Computed values

* bare, unpassivated (110) RuAl, surface Ru atom (bonded to H, 6 Al and 4 Ru; level with the adsorbate-free surface's top heavy atom; one of 2 alike) beside reacted SiH3Cl (split into SiH (on Ru), 2 × H (on Ru) and Cl (on Al and Ru)), coverage 1.00 per nm²: PBEsol ΔSCF on r2SCAN+rVV10 geometries (remark: its lab check passed, but had no case like this; other products may be lower) Ru 3d5/2 relative binding energy (substrate line set to zero) -0.06 eV